Computed values

Compound	Theory	Remark	Result
Fm-3m SrSe(100) on I4/mcm RbN3(001)	r2SCAN+rVV10	-	ideal work of separation 0.506 J m⁻²; minimum interfacial distance 2.73 Å; interface dipole (ID) 0.313 eV
tetragonal Nb5Se4 (110)/cubic NaCl (100) junction	r2SCAN+rVV10	this method failed a lab check: work of separation	ideal work of separation 0.334 J m⁻²
hexagonal Mn5Ge3 (0001)/rhombohedral Bi2Se3 (0001) junction	r2SCAN+rVV10	this method failed a lab check: work of separation	ideal work of separation 1.33 J m⁻²
trigonal MgBr2 (0001)/fluorite ThO2 (111) junction	r2SCAN+rVV10	-	ideal work of separation 0.357 J m⁻²; minimum interfacial distance 3.50 Å; interface dipole (ID) -0.429 eV